* RhIrTa6 [No. 200]: MGGAC density of states within about 0.2 eV of the Fermi energy 0.365 states/eV per atom
* ScHf3C2Se2 [P3m1]: PBEsol density of states within about 0.2 eV of the Fermi energy 0.303 states/eV per atom
* NbSi2O6 [No. 162], uniaxial ε_[0001] = +1.5%, ε_⊥ = 0: SCAN+rVV10 density of states within about 0.2 eV of the Fermi energy 0.648 states/eV per atom, strain energy per atom 2.473 meV atom⁻¹, σ_uniaxial (tensile > 0) 6.099 GPa
* KPtH3 [P63/mmc], on the lattice of KPdH3: PBEsol (remark: doubtful) density of states within about 0.2 eV of the Fermi energy 0.084 states/eV per atom
* Cr3GaN [Cmcm], on the lattice of Ti3GaN: PBEsol (remark: doubtful) density of states within about 0.2 eV of the Fermi energy 0.800 states/eV per atom, spin polarization around the Fermi energy -9.50 %, maximum local spin moment 2.075 μB
* AlNi6Te2 [No. 107], uniaxial ε_[001] = +3%, ε_⊥ = 0: PBEsol density of states within about 0.2 eV of the Fermi energy 0.619 states/eV per atom, strain energy per atom 5.951 meV atom⁻¹, σ_uniaxial (tensile > 0) 4.595 GPa
* MoTiNb2 [No. 123], [001] axis strained uniaxially by +1%: v2-sregTM density of states within about 0.2 eV of the Fermi energy 1.321 states/eV per atom, average band velocity magnitude at E_F 3.836 10⁵ m/s
* InAlGaPdIr2Ta3 [No. 6], [001] axis strained uniaxially by +1.5%: OFR2 density of states within about 0.2 eV of the Fermi energy 0.449 states/eV per atom
* TiW2Al6 [C222], at 9 GPa: r2SCAN density of states within about 0.2 eV of the Fermi energy 0.711 states/eV per atom
* NiMg4STe4 [No. 82]: AM05 density of states within about 0.2 eV of the Fermi energy 0.549 states/eV per atom, spin polarization around the Fermi energy -86.47 %, maximum local spin moment 1.081 μB
* Hf2CS MAX phase: WC density of states within about 0.2 eV of the Fermi energy 0.174 states/eV per atom
* NiCo3Ru3 [No. 107], -4.5% (001) biaxial strain: HSE06 density of states within about 0.2 eV of the Fermi energy 0.460 states/eV per atom, maximum local spin moment 2.133 μB
* Pt2TaS2Se4 [No. 156]: PBEsol density of states within about 0.2 eV of the Fermi energy 0.274 states/eV per atom
* NiMn2Fe [No. 10]: AM05 (remark: doubtful) density of states within about 0.2 eV of the Fermi energy 1.518 states/eV per atom, average band velocity magnitude at E_F 2.309 10⁵ m/s, spin polarization around the Fermi energy -3.47 %, maximum local spin moment 1.685 μB
* W6Mo [No. 12], under 12 GPa pressure: WC density of states within about 0.2 eV of the Fermi energy 0.485 states/eV per atom
* Al4PtSc2Ge2 [No. 139]: WC density of states within about 0.2 eV of the Fermi energy 0.405 states/eV per atom